Calculated properties

According to DFT (r2SCAN), OsB (I41md) has a magnetization M of 0.0 μB/atom.

At the DFT-PBEsol level, LiPbCl3 (lithium lead chloride) (Cmcm) shows a computed VBM–CBM gap of 3.6 eV.